Computed values

When tetragonal ScTiSb (I4/mmm) is calculated with GGA-PBE, the shear modulus is 46 GPa and the E-modulus is 119 GPa.
When hexagonal Sc<sub>3</sub>CoPd<sub>2</sub>Al<sub>3</sub> (P-62m) is calculated with r2SCAN meta-GGA, the incompressibility is 116 GPa.
We ran GGA-PBE on tetragonal Ta<sub>5</sub>Os<sub>4</sub>Ir<sub>7</sub> (P-42m) and found that its D<sub>calc</sub> is 20.34 g/cm^3, its decomposition energy (negative if stable) is 49 meV/atom, its atomisation energy per atom is 8.30 eV atom⁻¹ and its DOS(E<sub>F</sub>) is 0.71 per eV per atom.
We ran r2SCAN meta-GGA on hexagonal RbLiTe (P6<sub>3</sub>/mmc) and found that its ΔH<sub>f</sub> is -1.22 eV atom⁻¹.
When Rb2CuInCl6 (R-3m) is calculated with r2SCAN+rVV10, the D<sub>calc</sub> is 3.63 g/cm^3, the decomposition energy (negative if stable) is 20 meV/atom and the atomisation energy per atom is 3.30 eV atom⁻¹.
We ran GGA-PBEsol on cubic MgTa<sub>3</sub>C<sub>4</sub> (Pm-3m) and found that its ΔH<sub>f</sub> is -0.37 eV atom⁻¹.
When CuTiO3 (P4/nmm) is calculated with r2SCAN+rVV10, the ΔH<sub>f</sub> is -2.07 eV atom⁻¹.
When tetragonal RbBaCuC<sub>4</sub> (I4mm) is calculated with r2SCAN meta-GGA, the D<sub>calc</sub> is 3.25 g/cm^3, the decomposition energy (negative if stable) is 257 meV/atom and the atomisation energy per atom is 5.15 eV atom⁻¹.